First-principles data

| Formula | Symmetry | Case | Functional | Remark | Magnetic moment [Bohr magnetons per atom] |
|---|---|---|---|---|---|
| monoclinic Co<sub>8</sub>BC<sub>3</sub> | C2/m | spin-polarized, FM | PBEsol | doubtful | 0.1 |